Simulation summary

B4Fe4Pr(1 2 0) surface (P4_2/n); r2SCAN; surface energy 2.15 J/m^2
Pr2Th3 (R-3m); r²SCAN, for the best-conducting or the mean polarisation; lowest plasmon resonance energy (max-conductivity or avg. polarization) 11.75 eV
CuAu-ordered InAlAs2 (P-4m2); AMSET without the carriers' screening of phonons (r²SCAN's bands fitted to HSE06's, with spin-orbit coupling); Seebeck coefficient calculated with AMSET at 900 K and an electron concentration of 10¹⁹ cm⁻³ -188 uV/K; electron POP scattering rate at 900 K (undoped crystal) 37.1 per ps; Fröhlich scattering fraction for electrons in the impurity-free crystal at 900 K 93 %; n-type electrical conductivity from AMSET at a carrier density of 10¹⁹ cm⁻³ and T = 900 K 355 S/cm
monoclinic Dy2O3 (C2/m), (401) surface; r²SCAN+rVV10; surface energy 1.30 J/m^2